First-principles data

At the HSE06 + transition-state theory with a kT/h prefactor level, an O vacancy near the interface of amorphous HfO2 on amorphous InGaZnO4 (6.7 Å into the amorphous InGaZnO4 from interface 2, total charge 0, reaction: the O vacancy + H2 → 2 H on its cations) (remark: one path at one site in one model; may include a change elsewhere in the stack; the products have a lower arrangement; not checked against measurements) shows a log10 of the zero-point-corrected reverse rate per second (at 125 °C) of 0.8 and a log10 of the zero-point-corrected reverse rate per second (at 400 °C) of 6.0.

At the r2SCAN meta-GGA level, an In atom (bonded to 5 O; 2.59 Å from the defect) at an O vacancy holding two H (charge +2; as one H on metal and a hydroxyl; the missing O was bonded to 2 In and 1 Ga; nearest metals Ga at 1.8 Å, In at 2.1 Å, In at 3.0 Å, Ga at 3.7 Å and Ga at 3.7 Å) in non-crystalline InGaZnO$_{4}$ (remark: not checked against measurements; a learned potential made the glass; without the cell's charged background, about 0.2 eV higher per unit of positive charge; with the core hole its sign may differ) shows an initial-state In 1s binding-energy shift (relative to its element's mean in the defect-free film) of 0.19 eV and an initial-state In 1s binding-energy shift (relative to the same atom without the defect) of 0.52 eV.

According to HSE06-D3(BJ)//r2SCAN+rVV10, the reaction [CH3O3S]* + MoCl5 → Cl* + [CH3O3S]MoCl4 at a full inhibitor layer of methanesulfonic acid (bound by MeSO3H + OH* → CH3SO3* + H2O; 3.6 per nm²), less one molecule per cell, on amorphous Al2O3 with 7.2 OH per nm² (1.11 nm² cell) (remark: not checked against measurements; from a constrained structure, not a true saddle; one patch of a glass that a learned potential made; the slab has a lower form) has a transition-state energy (relative to the separated reactants) of -0.22 eV and an activation barrier (from the adsorbed state) of 0.92 eV.

According to BEEF-vdW + harmonic transition-state theory on rescaled rev-vdW-DF2 geometries and vibrations, outward hopping of N at the Al termination of RuAl(100) (1.4 N atoms/nm², from the lowest-energy site at a depth of 2.15–4.3 Å to the lowest-energy site within 2.15 Å below the surface) (remark: not checked against measurements) has a log10 of the rate constant in s⁻¹ (200 °C) of -12.6, a log10 of the rate constant in s⁻¹ (300 °C) of -8.1 and a log10 of the rate constant in s⁻¹ (400 °C) of -4.9.

At the B2GP-PLYP-D3(BJ)//ωB97X-D3(BJ) level, the gas-phase ion-pair formation e⁻ + Sn(tBu)(NMe2) → Sn(tBu)⁺ + NMe2⁻ + e⁻ (remark: not checked against measurements) shows a thermochemical threshold energy at 0 K of 8.74 eV.

At the r2SCAN-D4/SMD//B3LYP-D4 level, the aqueous cleavage of the Si-O bond of Si(SiH3)3-OH (a cluster model of silicon) by HF2⁻ (3 further explicit waters, etchant at 1 mol/L, associative path) (remark: this method missed its lab check; the change with temperature is unreliable) shows a log10 of the Eyring rate per bond in s⁻¹ (80 °C, 1 mol/L of etchant) of 3.9.

According to PBE0-D3(BJ) on r2SCAN+rVV10 geometries, the reaction Si-N + HBr → Si-Br + H-N of one molecule with one Si-N bond in a-SiN:H with 20 at.% H (Si$_{44}$N$_{62}$H$_{26}$ model) (at one 1.79 Å bond picked for a low transition state, with the attacked Si bonded to 1 H and 3 N, and the leaving N to 1 H and 2 Si at angles of 119° and 126° to the bond) (remark: the glass is a bond-switching model) has a computed gap of the cell at Γ (before the molecule comes) of 6.19 eV.

According to r2SCAN meta-GGA, SiO2 [P3121] (α-quartz structure, in shear on (0001) along [-12-10], other stresses relaxed) (remark: the indices depend on the axes' setting, which may be turned 180° about c from the usual one) has a volume change (at 1.4% shear strain) of 0.0 %, a volume change (at 3.5% shear strain) of 0.1 %, a volume change (at 7% shear strain) of 0.3 % and a volume change (at 10.5% shear strain) of 0.5 %.

According to DD-r2SCAN, a hydrogen interstitial (H$_{i}$) in zincblende ZnS (energetically preferred configuration in each charge state) (remark: not checked against measurements) has a lowest principal value of the elastic dipole (positive if it expands the crystal) (charge -1, Fermi level at the valence band top) of 0.4 eV, a middle principal value of the elastic dipole (positive if it expands the crystal) (charge -1, Fermi level at the valence band top) of 2.0 eV and a highest principal value of the elastic dipole (positive if it expands the crystal) (charge -1, Fermi level at the valence band top) of 3.0 eV.

At the a collision-limit estimate on ωB97M-V//PBE0-D3(BJ) level, the gas-phase reaction Cr(CO)5(PF3) → Cr(CO)5 + PF3 (remark: not checked against measurements) shows a log10 of an upper bound on the high-pressure rate constant in s⁻¹ (200 °C) of 0.6, a log10 of an upper bound on the high-pressure rate constant in s⁻¹ (300 °C) of 3.8 and a log10 of an upper bound on the high-pressure rate constant in s⁻¹ (400 °C) of 5.9.

According to harmonic transition-state theory on rev-vdW-DF2, the reaction N2* → 2 N* on Rh(111) precovered with 4.0 NH per nm² (1.01 nm² cell) (remark: this method missed its lab check on clean surfaces' barriers) has a log10 of the forward rate constant in s⁻¹ (200 °C) of -12.8, a log10 of the forward rate constant in s⁻¹ (300 °C) of -8.5, a log10 of the forward rate constant in s⁻¹ (400 °C) of -5.4, a log10 of the backward rate constant in s⁻¹ (300 °C, per site at unit coverages) of -8.8 and a log10 of the reaction probability per collision from the gas (300 °C, if the layer doesn't block it) of -19.3.

According to rev-vdW-DF2//r2SCAN+rVV10, the reaction Cl* + H* → HCl(g) (recombinative desorption) at the two atoms of one dimer (Ge-Cl and Si-H) on otherwise adsorbate-free Ge(001)-(2×1) (2.56 nm² surface cell) (remark: r2SCAN+rVV10 missed its lab check on barriers; the saddle may be that of another motion) has an activation barrier of 1.85 eV, a reverse barrier (from an intermediate) of 1.04 eV and an overall barrier (largest rise from any state to a later one, desorption included) of 1.95 eV.

According to RPBE//rev-vdW-DF2, H$_{2}$ adsorbed on Ru(10$\bar{1}$5) with an O precoverage of 11.8 nm⁻² (surface cell area 1.35 nm²) (remark: the same calculation in rev-vdW-DF2 missed its lab check on clean surfaces; it may split as it lands; the search may have missed a lower arrangement of the layer) has a change in adsorption energy from the clean surface (positive if weaker) of 0.55 eV.

According to PBEsol ΔSCF on r2SCAN+rVV10 geometries, a surface Mo atom (bonded to 10 Mo, and to C and O of the adsorbate; 0.1 Å above the adsorbate-free surface's top heavy atom) beside reacted COS (split into CO (on Mo) and S (on Mo)) on clean Mo(110) surface (adsorbate coverage of 0.89 per nm²) (remark: its lab check passed, but had no case like this; other products may be lower) has a core-level Mo 3d5/2 binding energy (from the Fermi level, calibrated to one measured line) of 227.82 eV and a core-level Mo 3d5/2 binding-energy shift (relative to the substrate's own line) of -0.07 eV.

At the LAK on r2SCAN geometries level, ZnO (P63mc) with Mg on 1.39% of the Zn sites (5.9×10²⁰ cm⁻³) (periodic array of neutral dopants, at the undoped r2SCAN lattice, no spin-orbit coupling) (remark: not checked against measurements) shows a number of free carriers per dopant in the host's bands of 0.00.

At the HSE06 hybrid DFT level, ZrO$_{2}$ in the monoclinic P21/c phase, Al substituting on 6.25% of cation sites and F on 3.12% of anion sites (unstressed, disorder represented by a single Zr$_{30}$Al$_{2}$O$_{62}$F$_{2}$ quasirandom cell) shows a mean static permittivity (at fixed strain) of 19.3, a lowest principal static permittivity (at fixed strain) of 16.1, a middle principal static permittivity (at fixed strain) of 20.2 and a highest principal static permittivity (at fixed strain) of 21.7.

According to HSE06 hybrid DFT, the silicon-vacancy pair (SiN–VN) in β-Si$_{3}$N$_{4}$ (at N sites with 3 Si neighbors (average 1.74 Å) and 3 Si neighbors (average 1.74 Å), spin moment 0 μB in the -2 charge state and 1 μB in the -3 charge state) has a mass-weighted displacement ΔQ between the charge states (-2/-3) of 1.55 amu^½ Å and a largest displacement of an atom between the charge states (-2/-3) of 0.14 Å.

According to HSE06 on r2SCAN geometries, the coherent twin interface on the (111) plane in cadmium telluride CdTe [#216] (rotation twin, 2% biaxial tensile strain in the plane) (remark: not checked against measurements) has a fault energy of 5.4 mJ/m².

According to DFT (PBEsol), one adsorbed Ir atom on the bare (110) surface of RuO$_{2}$ (unreacted with the surface) (remark: the same calculation in r2SCAN+rVV10 missed its lab check; rests on an intact structure that is metastable against reacting with the surface; the slab's magnetism may be an artefact) has a binding energy against the free atom (positive if bound) of 4.75 eV.

At the RPBE on rescaled PBEsol geometries level, the [011] step on the (100) surface of Al [#225] (obtained from the unreconstructed stepped (11 $\bar{1}$ 1) surface with single-layer steps and 15.6 Å terraces) (remark: such dipoles came out smaller than the few measured ones) shows a step dipole moment per period (positive if it lowers the work function) of 0.065 D.

At the LAK on r2SCAN geometries level, an O atom (bonded to 1 In and 3 Zn at 1.91 to 2.28 Å) in amorphous 3:1:1 indium-gallium-zinc oxide (defect-free, melt-quenched sample 1) (remark: such values missed their lab check; a learned potential made the glass; the sign means little, as η is near 1) shows a quadrupole coupling C_Q of ¹⁷O of 2.68 MHz.

At the r2SCAN meta-GGA level, an interstitial C defect in the near-interface region of a SiO$_{2}$/4H-SiC(1$\bar{1}$00) stack (1.1 Å into the amorphous SiO2 from interface 1, bonded to 1 C + 1 O at charge +2, bonded to 1 O + 2 Si at charge -2, Fermi level at the VBM of 4H-SiC, against graphite) (remark: one site in one model; includes a wider rearrangement of the stack; the defect moves or rebonds away from this site; not checked against measurements) shows a formation energy (charge +2) of 1.99 eV and a formation energy (charge -2) of 8.83 eV.

According to PBEsol ΔSCF on r2SCAN+rVV10 geometries, a C atom (bonded to 2 H, N and C; one of 4 alike) of intact adsorbed Zr(NEtMe)4 on pristine MgO (100) facet (adsorbate coverage of 0.71 per nm²) (remark: its lab check passed, but had no case like this) has a core-level C 1s binding energy (from the vacuum level of the adsorbate-free surface, calibrated to one measured line) of 290.11 eV.

Experiment gives ScP (Fm-3m) a = 5.313 Å (NaCl type, powder). According to DFT (PBEsol), rocksalt ScP has a lattice constant a of 5.250 Å.

According to rev-vdW-DF2, the band of the scissor of BH2 bonded to two Ge (one mode per cell) at the reacting site after the step B2H6(g) → BH3* + BH3(g) (at the two atoms of one dimer (bare Ge and bare Ge)) on otherwise H-covered Si(001)-2×1, with its top layer of Ge (2.4 nm² cell) (remark: the product may have lower forms) has a harmonic wavenumber of 1029 cm-1.

According to rev-vdW-DF2, CHCHCHCH* → CHCHCH* + CH* on Al-terminated θ-CuAl$_{2}$(001) (remark: not checked against measurements) has a reaction energy (each species adsorbed separately) of -0.60 eV.

According to r2SCAN meta-GGA, antipolar orthorhombic (Pbca) HfO2 with Ge on 18.8% of the cation sites (stress-free, one quasi-random Hf26Ge6O64 cell) (remark: not checked against measurements) has a computed band gap (counting any defect levels) of 3.81 eV.

According to HSE06 on r2SCAN+rVV10 geometries, w-Al$_{0.75}$Sc$_{0.25}$N:La with La at 16.7% of cation sites (cell relaxed to zero stress, single Al$_{28}$Sc$_{12}$La$_{8}$N$_{48}$ SQS, all units switched together via the layered hexagonal phase) (remark: not checked against measurements) has a switching barrier of 178.1 meV per formula unit.

At the ωB97M-V/SMD//B3LYP-D4 level, the first intermediate in the aqueous cleavage of the Si-Si bond of Si(OSiH3)3-SiH3 (a cluster model of silicon under its native oxide) by OH⁻ (3 further explicit waters, etchant at 1 mol/L, associative path; at this point: adduct) shows a Si-Si Wiberg bond order (bond to the leaving group) of 0.86, an intrinsic atomic orbital charge on the central Si of 1.51 e and an intrinsic atomic orbital charge on the leaving Si of 0.26 e.

According to ωB97X-D3(BJ), gaseous Hf(OiPr)2⁺ (doublet, cation of: diisopropoxohafnium) has a zero-point energy of 5.386 eV.

According to HISS, a regular In-O bond near the interface of amorphous Al2O3 on amorphous InGaZn4O7 (2.0 Å into the amorphous InGaZn4O7 from interface 2, total charge 0, reaction: In-O + H2O → In-OH + H-O) (remark: one path at one site in one model; more than one step, with one saddle converged; not checked against measurements) has an energy of the transition state relative to the neutral site alone and H2O in the gas of 0.88 eV.

At the r2SCAN+rVV10 level, a bilayer of PtSSe (S-Pt-Se from the bottom) on H-MoTe2 in AbA BaC stacking (anion positions in capital letters, lowest plane first, strained to remove the lattice mismatch) (remark: not checked against measurements) shows an interlayer spacing between the facing atomic planes of 3.234 Å, an electrostatic potential step (vacuum above minus below) of 424.3 mV, an interlayer shear mode of rigid layers of 15.2 cm-1, an interlayer breathing mode of rigid layers of 26.9 cm-1 and an electron transfer from the lower layer to the upper of 9.47 ×10¹² cm⁻².